Within DFT (LDA), the silver gold indium oxide Ag3AuIn4O8 in R-3m, no. 166 (remark: doubtful: it includes the strain energy of another functional's geometry) is found to have a ΔH_f of -1.3 eV/atom.

The (101) surface plane of titanium aluminum antimonide Ti5AlSb2 in I4/mcm, no. 140 (9.2 Å film) was studied in DFT-r2SCAN, where its theoretical bandgap energy equals 0.0 eV.

Within DFT-HSE06, the (11-20) surface plane of cesium dibromoiodide (CsIBr2) in R-3m, no. 166 (12.8 Å film) is found to have an E_vac − E_CBM of 3.6 eV.

Within DFT-HSE06, an In_Ga center (site 2 of 2) in calcium gallium oxide CaGa4O7 in C2/c, no. 15 (1 in 8) is found to have a theoretical largest eigenvalue gap in the neighborhood of the Fermi level of 4.174 eV and a theoretical E_gap (HOMO-LUMO) of 4.174 eV.

the Cs3H2F (100) surface in I4/mmm, no. 139 (4.3 Å film) was studied in DFT-PBEsol, where its surface energy γ equals 0.2 J/m2.

A (101)-oriented slab of manganese cobalt gallium carbide Mn2Co4Ga2C (about 8 Å thick (on the ordered crystal's own axes)) was studied in DFT-r2SCAN (remark: doubtful), where its work function equals 4.3 eV.

Within DFT-HSE06, the (100) surface plane of La-Pt-Ga compound La2PtGa in P21/m, no. 11 (11.4 Å film) is found to have a work function of 3.1 eV.

Within DFT-r2SCAN, the (100) surface of Y2RhSi2 in P4/mbm (13.0 Å film) is found to have a work function of 3.4 eV.

the Hf-Ti-In compound HfTi5In6 in Immm, no. 71 was studied in r²SCAN+SOC, where its density of states within about 0.4 eV of the Fermi energy equals 0.735 states/eV per atom.

A neutral Be_Cu center in beryllium copper chloride BeCu2Cl4 in I-42m, no. 121 (35-atom cell, from the pure elements) was studied in DFT-HSE06 (remark: doubtful: it includes the strain energy of another functional's geometry), where its formation energy equals 2.1 eV.

Within DFT (LDA), vanadium incorporated on the Ti sublattice in HfGa2-type Al2Ti (1 in 8) (remark: doubtful: it includes the strain energy of another functional's geometry) is found to have a substitutional energy of 0.8 eV.

A Se_B center (9-fold site) in niobium boride Nb3B4 in C2/m, no. 12 (1 in 20) was studied in DFT-r2SCAN, where its substitutional energy equals 5.0 eV.

Within DFT-HSE06, a neutral Vac_Se center (site 3 of 4) in tin platinum selenide SnPt3Se8 in C2/m, no. 12 (24-atom cell) is found to have a theoretical E_gap (HOMO-LUMO) of 0.000 eV.

Within HISS, the hafnium zirconium chromium nitride Hf2ZrCrN4 in Pmmm, no. 47 is found to have a total magnetic moment per atom of 0.4 μ_B/atom.

Within optPBE-vdW, the (100) surface plane of Mg-Ir-Al compound Mg2Ir2Al in Immm, no. 71 (7.8 Å film) is found to have a density of states within about 0.2 eV of the Fermi energy of 0.654 states/eV per atom.

Within rMS-RPBEl, Al4Pd2Ca2SiGe in Amm2, no. 38 is found to have a ΔH_f of -0.7 eV/atom.